DFT results

When Ru(acac)2 adsorbed on Al/Ru-terminated RuAl(110) (acac: acetylacetonate) is calculated with rev-vdW-DF2, the d_min(Ru–Al), adsorbate Ru to surface Al is 2.51 angstrom, the shortest bond between an Ru atom of the adsorbate and an Ru atom of the surface is 2.81 angstrom, the d_min(C–Ru), adsorbate C to surface Ru is 2.21 angstrom, the d_min(O–Ru), adsorbate O to surface Ru is 2.12 angstrom, the d_min(O–Al), adsorbate O to surface Al is 1.92 angstrom and the longest C-C bond length in the adsorbate is 1.52 angstrom.